## Sr₂HfTiO₆ (I4/m, #87)
DFT (LDA) results
remark: doubtful: it includes the strain energy of another functional's geometry
energy relative to the composition-weighted average of SrTiO₃ and SrHfO₃ in their I4/mcm forms: 10.10 meV atom⁻¹